r2SCAN with spin-orbit coupling run on Sr2CaMgSn2 (space group P-4m2), temperature: 300, doping: 20 finished: n-type conductivity mass at room temperature and a doping level of 10²⁰ cm⁻³ = 0.68 m_e, (S²σ)_max for electron doping (CRTA, τ = 10 fs, T = 300 K) = 7.9 μW/(cm K²), n-type PF_max (best axis, 300 K, τ = 10 fs) = 11.1 μW/(cm K²), hole conductivity effective mass m*c (p = 10²⁰ cm⁻³, T = 300 K) = 0.57 m_e, peak thermoelectric power factor (PF) for holes at room temperature with a constant relaxation time of 10 fs = 4.9 μW/(cm K²), best-axis power factor S²σ at optimal hole doping at room temperature for a relaxation time of 10 fs = 7.3 μW/(cm K²)
DFT-r2SCAN run on rhombohedral AgBiTe2 (space group R-3m), temperature: 300, doping: 20 finished: n-type conductivity mass at room temperature and a doping level of 10²⁰ cm⁻³ = 0.19 m_e, Fermi surface complexity factor at room temperature for an electron concentration of 10²⁰ cm⁻³ = 10.8, n-type PF_max (best axis, 300 K, τ = 10 fs) = 20.4 μW/(cm K²), hole conductivity effective mass m*c (p = 10²⁰ cm⁻³, T = 300 K) = 0.22 m_e, Fermi surface complexity factor at room temperature for a hole concentration of 10²⁰ cm⁻³ = 22.3, best-axis power factor S²σ at optimal hole doping at room temperature for a relaxation time of 10 fs = 54.3 μW/(cm K²)
r2SCAN with spin-orbit coupling run on LiBiTe2 (space group R-3m), temperature: 300, doping: 20 finished: n-type conductivity mass at room temperature and a doping level of 10²⁰ cm⁻³ = 0.38 m_e, (S²σ)_max for electron doping (CRTA, τ = 10 fs, T = 300 K) = 3.7 μW/(cm K²), n-type PF_max (best axis, 300 K, τ = 10 fs) = 5.7 μW/(cm K²), hole conductivity effective mass m*c (p = 10²⁰ cm⁻³, T = 300 K) = 0.86 m_e, peak thermoelectric power factor (PF) for holes at room temperature with a constant relaxation time of 10 fs = 33.7 μW/(cm K²), best-axis power factor S²σ at optimal hole doping at room temperature for a relaxation time of 10 fs = 36.2 μW/(cm K²)
r2SCAN with spin-orbit coupling run on alpha-NaFeO2-type KBiSe2, temperature: 300, doping: 20 finished: n-type conductivity mass at room temperature and a doping level of 10²⁰ cm⁻³ = 0.36 m_e, (S²σ)_max for electron doping (CRTA, τ = 10 fs, T = 300 K) = 3.4 μW/(cm K²), n-type PF_max (best axis, 300 K, τ = 10 fs) = 5.0 μW/(cm K²), hole conductivity effective mass m*c (p = 10²⁰ cm⁻³, T = 300 K) = 1.57 m_e, peak thermoelectric power factor (PF) for holes at room temperature with a constant relaxation time of 10 fs = 49.9 μW/(cm K²), best-axis power factor S²σ at optimal hole doping at room temperature for a relaxation time of 10 fs = 73.2 μW/(cm K²)
DFT-r2SCAN run on cubic CaAuSb (space group F-43m), temperature: 300, doping: 20 finished: n-type conductivity mass at room temperature and a doping level of 10²⁰ cm⁻³ = 0.36 m_e, Fermi surface complexity factor at room temperature for an electron concentration of 10²⁰ cm⁻³ = 24.3, n-type PF_max (best axis, 300 K, τ = 10 fs) = 63.3 μW/(cm K²), hole conductivity effective mass m*c (p = 10²⁰ cm⁻³, T = 300 K) = 0.23 m_e, Fermi surface complexity factor at room temperature for a hole concentration of 10²⁰ cm⁻³ = 1.1
DFT-r2SCAN run on RbAcO2 (space group R-3m), temperature: 300, doping: 20 finished: n-type conductivity mass at room temperature and a doping level of 10²⁰ cm⁻³ = 0.44 m_e, Fermi surface complexity factor at room temperature for an electron concentration of 10²⁰ cm⁻³ = 1.1, n-type PF_max (best axis, 300 K, τ = 10 fs) = 2.7 μW/(cm K²), hole conductivity effective mass m*c (p = 10²⁰ cm⁻³, T = 300 K) = 1.34 m_e, Fermi surface complexity factor at room temperature for a hole concentration of 10²⁰ cm⁻³ = 3.4, best-axis power factor S²σ at optimal hole doping at room temperature for a relaxation time of 10 fs = 21.7 μW/(cm K²)
DFT-r2SCAN run on Ag2YBiS4 (space group R-3m), temperature: 300, doping: 20 finished: n-type conductivity mass at room temperature and a doping level of 10²⁰ cm⁻³ = 0.42 m_e, Fermi surface complexity factor at room temperature for an electron concentration of 10²⁰ cm⁻³ = 0.7, n-type PF_max (best axis, 300 K, τ = 10 fs) = 4.3 μW/(cm K²), hole conductivity effective mass m*c (p = 10²⁰ cm⁻³, T = 300 K) = 0.69 m_e, Fermi surface complexity factor at room temperature for a hole concentration of 10²⁰ cm⁻³ = 17.2, best-axis power factor S²σ at optimal hole doping at room temperature for a relaxation time of 10 fs = 67.1 μW/(cm K²)
PBEsol with spin-orbit coupling run on tetragonal CaTbBiTe (space group P4/mmm), temperature: 300, doping: 20 finished: n-type conductivity mass at room temperature and a doping level of 10²⁰ cm⁻³ = 0.33 m_e, hole conductivity effective mass m*c (p = 10²⁰ cm⁻³, T = 300 K) = 0.37 m_e
DFT-r2SCAN run on cubic CaAuBi (space group F-43m), temperature: 300, doping: 20 finished: n-type conductivity mass at room temperature and a doping level of 10²⁰ cm⁻³ = 0.16 m_e, Fermi surface complexity factor at room temperature for an electron concentration of 10²⁰ cm⁻³ = 10.9, hole conductivity effective mass m*c (p = 10²⁰ cm⁻³, T = 300 K) = 0.31 m_e, Fermi surface complexity factor at room temperature for a hole concentration of 10²⁰ cm⁻³ = 1.0
DFT-r2SCAN run on rhombohedral Sb4Te2Se (space group R-3m), temperature: 300, doping: 20 finished: n-type conductivity mass at room temperature and a doping level of 10²⁰ cm⁻³ = 0.22 m_e, Fermi surface complexity factor at room temperature for an electron concentration of 10²⁰ cm⁻³ = 14.9, n-type PF_max (best axis, 300 K, τ = 10 fs) = 32.7 μW/(cm K²), hole conductivity effective mass m*c (p = 10²⁰ cm⁻³, T = 300 K) = 0.14 m_e, Fermi surface complexity factor at room temperature for a hole concentration of 10²⁰ cm⁻³ = 5.5, best-axis power factor S²σ at optimal hole doping at room temperature for a relaxation time of 10 fs = 10.9 μW/(cm K²)